First-principles data

vdW-DF-cx predicts that the (11-20) surface plane of trigonal SrMg2CO (P3m1, #156) (7.5 Å film) has a work function of 2.2 eV.
DFT-PBE gives the (111) surface plane of fluorite-type CoSi2 (12.3 Å film) a work function of 5.0 eV. As measured, CoSi2 (Fm-3m) has a work function of 4.62 eV (polycrystal).
DFT-PBE predicts that the (111) surface plane of L12 PdAu3 (Pm-3m, #221) (7.0 Å film) has a work function of 5.3 eV.
DFT-PBE gives the (10-10) surface of ZrMoP (P-62m) (11.9 Å film) a work function of 3.3 eV.
DFT (LDA) gives the (100) surface of ZrTiGeSi3 (C2) (8.6 Å film) a work function of 4.3 eV.
DFT-PBE predicts that the (10-10) surface plane of trigonal W2Ta (P-3m1, #164) (3.9 Å film) has a work function of 4.3 eV.
PBE+D2 gives a (001) film of MgFe2O3 (about 13 Å thick, with Mn for the outermost Fe) (remark: doubtful) a work function of 2.9 eV.
DFT (r2SCAN) gives the (100) surface plane of monoclinic FePtPd2Ni2 (C2, #5) (6.5 Å film) a work function of 5.1 eV.
DFT-PBEsol gives a slab model of the (010) surface of CrMnAs2 (about 12 Å thick (on the ordered crystal's own axes), with Fe for the outermost Cr) a work function of 4.0 eV.
WC gives a slab model of the (10-10) surface of PdTe2 (about 11 Å thick) a work function of 4.9 eV.
DFT-PBE gives an isolated sheet of Ta2NiSe5 a work function of 5.0 eV.
r2SCAN+D3(BJ) gives an isolated sheet of trigonal SnSTe (P3m1, #156) (2 layers) a work function of 5.6 eV.
DFT-PBEsol predicts that the (001) surface of Ta (Im-3m) (8.3 Å film) has a work function of 3.8 eV. When it is measured, the work function is 4.15 eV (single crystal, (001) face).
DFT-PBEsol predicts that the (11-20) surface plane of hexagonal WP (P-6m2, #187) (9.6 Å film) has a work function of 4.8 eV.
DFT (r2SCAN) predicts that the (110) surface plane of tetragonal RuCoAl2 (P4/mmm, #123) (8.2 Å film) has a work function of 4.8 eV.
DFT (r2SCAN) predicts that the (11-20) surface plane of hexagonal RhCo (P-6m2, #187) (7.9 Å film) has a work function of 4.4 eV.
DFT-PBEsol gives the (11-20) surface plane of hexagonal Nb3VN4 (P-6m2, #187) (7.3 Å film) a work function of 4.0 eV.
vdW-DF-cx gives the (111) surface plane of L12 Pt3Fe (Pm-3m, #221) (6.7 Å film) (remark: not the ground state) a work function of 5.5 eV.
DFT-PBE gives the (100) surface plane of orthorhombic W3Ge2Si4 (Fmm2, #42) (6.9 Å film) a work function of 4.4 eV.
rev-vdW-DF2 predicts that the (010) surface plane of orthorhombic HfRuTiN3 (Imm2, #44) (4.1 Å film) has a work function of 4.0 eV.
DFT-PBE gives the (010) surface plane of orthorhombic Nb2S5 (Pmmn, #59) (22.6 Å film) a work function of 5.4 eV.
DFT-PBEsol predicts that the (001) surface plane of orthorhombic PdGe (9.3 Å film) has a work function of 4.6 eV.
DFT-PBEsol predicts that the (010) surface plane of orthorhombic MoPAs (Cmc2_1, #36) (5.8 Å film) has a work function of 4.9 eV.
DFT-PBE gives the (10-11) surface plane of rhombohedral Bi (R-3m, #166) (11.3 Å film) a work function of 4.3 eV. In experiments on Bi (A7, R-3m), the work function is 4.28 eV (thermionic).
DFT-PBE gives the (010) surface plane of orthorhombic MnFe3 (Cmmm, #65) (6.0 Å film) (remark: doubtful) a work function of 4.8 eV.
DFT (r2SCAN) gives the (11-20) surface plane of trigonal CaAl2Si2 (P-3m1, #164) (6.2 Å film) a work function of 4.2 eV.
DFT (LDA) gives the (100) surface plane of orthorhombic CoNiB2 (Pmn2_1, #31) (7.4 Å film) a work function of 5.5 eV.
DFT-PBEsol predicts that the (10-10) surface plane of hexagonal CaGa2 (P6_3/mmc, #194) (15.3 Å film) has a work function of 4.6 eV.
hybrid DFT (HSE06) gives substitutional As on the S site (As_S) (4-fold site) in a sheet of HfS3 (8.33% As) a work function of 5.8 eV.
DFT (r2SCAN) predicts that the (0001) surface plane of trigonal Cu2HfP2 (P-3m1, #164) (12.1 Å film) has a work function of 4.4 eV.
DFT-PBE gives a neutral missing S atom (V_S) (next to 1 Hf and 2 Zr) in a sheet of HfZrTaS6 (27-atom cell) (remark: doubtful) a work function of 5.2 eV.
DFT-PBE predicts that the (100) surface of AgCuIn4 (I422) (10.3 Å film) has a work function of 3.9 eV.